Calculated properties

[r²SCAN] tetragonal CaPdIn₅ (#123): D_calc = 7.19 g/cm3, energy above the convex hull of competing phases = 13 meV atom⁻¹, E_coh = 3.06 eV/atom, N(EF) = 0.35 per eV per atom
[r²SCAN] tetragonal TaAu₅ (#123): average volume per atom = 17.5 A^3/atom
[r2SCAN+rVV10] tetragonal In₉SnTe₆ (#87): heat of formation = -0.24 eV/atom
[r2SCAN+rVV10] cubic ZnMn₃Te₄ (#215), (221) facet (remark: may be polar): surface energy = 0.60 J m⁻²